formula	symmetry	case	functional	remark	result
beta-Si3N4	P63/m	C on N's site next to a vacancy of N, on the N site with 3 Si neighbours at a mean 1.74 Å and the N site with 3 Si neighbours at a mean 1.74 Å, net spin 0 μB at charge -2 and 1 μB at charge -3	r2SCAN	the pair isn't bound at some charges; such barriers missed their lab check, and real ones can be far lower	Eb,n (classical, CC diagram, q = -2 before capture) 0.16 eV; nonradiative electron capture barrier in the Marcus approximation, charge state -2 before capture 0.15 eV
monoclinic ZrO2	-	As-for-Zr substitution, spin state with total moment 0 μB for defect charge +1 and 1 μB for defect charge 0	DD-r²SCAN	one charge is never the lowest (negative U); one vibration describes it poorly; the carrier changes its orbital on the way; from an extrapolated curve; such barriers missed their lab check, and real ones can be far lower	Eb,n (classical, CC diagram, q = +1 before capture) 0.06 eV
zinc blende GaAs	F-43m	Au-for-Ga substitution, spin state with total moment 1 μB for defect charge -1 and 0 μB for defect charge -2	HISS	such barriers missed their lab check, and real ones can be far lower	Eb,n (classical, CC diagram, q = -1 before capture) 1.19 eV; nonradiative electron capture barrier in the Marcus approximation, charge state -1 before capture 0.99 eV; Marcus hole-capture barrier, q = -2 0.95 eV
wurtzite AlN	P63mc	As-for-N substitution, spin state with total moment 1 μB for defect charge +3 and 2 μB for defect charge +2	DD-r²SCAN	the spin is unsure; one vibration describes it poorly; such barriers missed their lab check, and real ones can be far lower	classical h⁺ capture barrier (CCD curve crossing, q_initial = +2) 0.13 eV